| crystal | space group | theory | remark | result |
|---|---|---|---|---|
| Ba₂FeSnO₆ | Fm3̄m, no. 225 | r2SCAN+U | - | on-site magnetic moment m_Fe 3.66 Bohr magnetons |
| Mg₄Zn₃Ga | R3̄m, no. 166 | r2SCAN meta-GGA | - | mean atoms-in-molecules (AIM) basin volume for Mg 6.4 Å3; mean atoms-in-molecules (AIM) basin volume for Zn 28.1 Å3; mean atoms-in-molecules (AIM) basin volume for Ga 31.5 Å3 |
| TiPt₂Zn₂ | C2/m, no. 12 | r2SCAN meta-GGA | - | mean interband ε″ (800–2500 nm) 31 |
| Laves phase Ti₂Ni₃Si | - | r2SCAN meta-GGA | - | magnitude of C_Q(Ni) 0.775 MHz; highest zero-field quadrupole resonance frequency of the Ni nuclei 0.396 MHz; EFG V_zz (Si) -1.46 ×10²¹ V/m²; silicon electric field gradient (EFG) asymmetry parameter 0.00 |
| Y4GaSi3 | Pmm2 | r2SCAN meta-GGA | metallic, and in good metals electrons carry most of the heat | ratio of bulk modulus to shear modulus 1.35; longitudinal wave speed c_L 6.04 km/s; transverse sound velocity 3.69 km/s; average speed of sound 4.07 km/s; Debye temp. 431 K; minimum lattice thermal conductivity 0.94 W/(m K) |
| HfZrNiAs | P2₁/m, no. 11 | r2SCAN meta-GGA | - | DOS at E_F with SOC 0.47 per eV per atom |
| AsSBr | P2₁/c, no. 14 | r2SCAN+rVV10 | - | V/N 26.0 A^3/atom |
| La₁₂Rh₂Ir₅ | C2/m, no. 12 | r2SCAN meta-GGA | - | EFG V_zz (Rh) -5.89 ×10²¹ V/m²; rhodium electric field gradient (EFG) asymmetry parameter 0.77 |